At the DFT-r2SCAN level, Ga3AlP2SbAs (space group Pm) (2 + 2 superlattice) shows a mean Sb–neighbor distance (4 nearest neighbors) of 2.586 Å and a mean As–neighbor distance (4 nearest neighbors) of 2.455 Å.
According to DFT-PBEsol, Al₃PSbAs (space group Pmm2, #25) (1/1 SL) has a mean Sb–neighbor distance (4 nearest neighbors) of 2.615 Å.